First-principles data

cubic perovskite SrSiO₃ / perturbation theory for phonon-assisted absorption (PBEsol, moved to HSE06's band edges) / phonon-assisted absorption coefficient at Eg + 0.2 eV and 10 K: 95.2 per cm / indirect (phonon-assisted) absorption coefficient slightly above the bandgap: 135.2 per cm